First-principles data

We ran GGA-PBEsol on NbO2 (I4_1/amd, tetragonal) (+1.5% uniaxial strain along [001]) and found that its density of states within about 0.2 eV of the Fermi level is 0.251 states/eV per atom, its energy relative to the unstrained cell is 1.956 meV/atom and its uniaxial stress, positive in tension is 3.994 GPa.
When KLaHfRuO6 (F-43m, cubic) is calculated with GGA-PBEsol (remark: doubtful), the largest spin moment on one atom is 1.357 μB.
When K3MoBr6 (Fm-3m, cubic) (on the lattice of K3MoCl6) is calculated with SCAN, the largest spin moment on one atom is 2.420 μB.
When FeNi2Ge (P4/mmm, tetragonal) (-2% biaxial strain in the (001) plane) is calculated with SevenNet-0 (machine-learned potential) (remark: not the ground state), the energy relative to the unstrained cell is 4.261 meV/atom and the mean in-plane stress, positive in tension is -2.914 GPa.
We ran GGA-PBEsol on Fe4GeSi3 (R3) (+2% biaxial strain in the (0001) plane) and found that its volume is 11.5 Å³/atom.
When Ge2SiN4 (Cc) (at 8 GPa) is calculated with PBE+D3(BJ) (remark: doubtful), the hole mass (harmonic mean over directions) is 1.299 m_e.
When CaTiO3 (R3m) is calculated with AM05, the energy relative to the P4mm structure is 2.52 meV/atom.
When Sr2TiSnO6 (P4/mmm, tetragonal) is calculated with GGA-PBEsol (remark: doubtful), the hole mass (harmonic mean over directions) is 1.104 m_e.